1. gas-phase oxidative addition Ru(Me-amd)2(CO) + H2 → RuH2(Me-amd)2(CO), Me-amd: N,N'-dimethylacetamidinate: PBE0-D3(BJ)//ωB97X-D3(BJ) (remark: the same calculation in ωB97M-V missed its lab check on transition metals' reaction enthalpies; a species has a lower, rearranged form) H(products) − H(reactants) at 298 K 4.3 kJ/mol
2. gas-phase dissociative electron attachment e⁻ + GeCl3(StBu) → GeCl2(StBu) + Cl⁻: r2SCAN-D4//ωB97X-D3(BJ) (remark: not checked against measurements) thermodynamic energy threshold E_thr at 0 K 0.10 eV
3. zincblende AsIn (#216), point defect Cl_{As}: r2SCAN+rVV10 with HSE06 band edges (remark: this method missed its lab check) most positive stable charge state 2 e, lower end of the stable charge-state range 0.00 e
4. Sn(OtBu)4 adsorbed on bare Cu(111), coverage 0.67 per nm², intact: rev-vdW-DF2 (remark: partly dissociated, with a bond stretched by over 18%; at best metastable, as a reacted form is lower in r2SCAN+rVV10) closest bonding distance of adsorbate Sn to surface Cu 2.57 Å